DFT results

Sr2CoB2O6 in C2/m
functional: PBEsol+DMFT
remark: not the ground state
maximum long-time d-shell magnetic moment in the paramagnetic phase: 2.881 Bohr magnetons
largest instantaneous d-electron local moment: 2.903 Bohr magnetons